DFT results

With r²SCAN molecular dynamics, we obtain for the recoil ejection of Al from the surface of clean Al(111) surface (E_recoil = 4.55 eV, directed along the outward normal, on the topmost Al (9 Al–Al bonds to the slab), A_cell = 0.83 nm², T = 0 K, single run) a rise of the Al (at 81.32 fs) of 3.55 Å and a rise of the Al (at 102.86 fs) of 4.08 Å. With r²SCAN molecular dynamics, we obtain for the recoil ejection of Al from the surface of bare AlN(10-10) surface (outward normal impulse on the aluminum atom, bound to the surface via 3 nitrogen neighbors and recessed 0.21 Å from the highest atom, recoil energy 13.92 eV, one trajectory in a 0.93 nm² cell at 0 K) a rise of the Al (at 54.19 fs) of 3.54 Å, a rise of the Al (at 67.59 fs) of 4.04 Å and a rise of the Al (at 83.06 fs) of 4.53 Å.